Simulation summary

formula, space group, method, result
FeNiRh, "I4mm, No. 107", r2SCAN, minimum Fe–Ni interatomic distance 2.44 Å; minimum Fe–Rh interatomic distance 2.53 Å
Ca4SnP, "P4/mmm, No. 123", r2SCAN, minimum Ca–P interatomic distance 3.05 Å; minimum Ca–Sn interatomic distance 3.17 Å
Y5PdSb2, "Pnma, No. 62", r2SCAN+rVV10, minimum Y–Pd interatomic distance 2.80 Å; minimum Y–Sb interatomic distance 3.11 Å
YRh4CuGa2, "P4/mmm, No. 123", r2SCAN, minimum Rh–Cu interatomic distance 2.59 Å; minimum Rh–Ga interatomic distance 2.59 Å; minimum Y–Rh interatomic distance 2.76 Å
lithium hexachloroniobate, "R-3, No. 148", r2SCAN+rVV10, minimum Nb–Cl interatomic distance 2.36 Å; minimum Li–Cl interatomic distance 2.56 Å
SrAgZnAl2, "Imm2, No. 44", r2SCAN, minimum Zn–Al interatomic distance 2.58 Å; minimum Ag–Al interatomic distance 2.62 Å; minimum Sr–Zn interatomic distance 3.38 Å
C12H12CoN10O2, "P21/c, No. 14", r2SCAN+rVV10, minimum O–H interatomic distance 0.99 Å; minimum C–H interatomic distance 1.08 Å; shortest N–N distance 1.31 Å; minimum C–N interatomic distance 1.33 Å; minimum Co–N interatomic distance 2.09 Å
Ca3AgIn12, "P4/mmm, No. 123", r2SCAN, minimum Ag–In interatomic distance 3.14 Å; shortest In–In distance 3.14 Å; minimum Ca–In interatomic distance 3.28 Å
KSrScCl6, "P-31c, No. 163", r2SCAN+rVV10, minimum Sc–Cl interatomic distance 2.50 Å; minimum Sr–Cl interatomic distance 2.88 Å; minimum K–Cl interatomic distance 3.09 Å
Li4CuAuSb2, "P-4m2, No. 115", r2SCAN, minimum Cu–Sb interatomic distance 2.72 Å; minimum Li–Sb interatomic distance 2.72 Å; minimum Li–Au interatomic distance 2.78 Å; shortest Li–Li distance 2.78 Å
Rb2NaPbCl5, Cmc21, r2SCAN+rVV10, minimum Na–Cl interatomic distance 2.61 Å; minimum Pb–Cl interatomic distance 2.81 Å; minimum Rb–Cl interatomic distance 3.19 Å
Nb2Po4OCl10, "P-1, No. 2", r2SCAN+rVV10, minimum Nb–O interatomic distance 1.89 Å; minimum Nb–Cl interatomic distance 2.34 Å; shortest Po–Po distance 2.87 Å
K2SrCr3H12, "R-3m, No. 166", r2SCAN, minimum Cr–H interatomic distance 1.72 Å; minimum Sr–H interatomic distance 2.42 Å; minimum K–H interatomic distance 2.61 Å
Mg2RhSn, "P63/mmc, No. 194", r2SCAN, minimum Rh–Sn interatomic distance 2.61 Å; minimum Mg–Rh interatomic distance 2.82 Å
La6Au5Zn, "Immm, No. 71", r2SCAN, minimum La–Au interatomic distance 3.12 Å; minimum La–Zn interatomic distance 3.28 Å
K2NaSnCl5, Cmc21, r2SCAN+rVV10, minimum Sn–Cl interatomic distance 2.63 Å; minimum Na–Cl interatomic distance 2.69 Å; minimum K–Cl interatomic distance 3.01 Å